Au2CoCuIn2 (P3m1) | OFR2 | magnetic moment: 0.12 μB per atom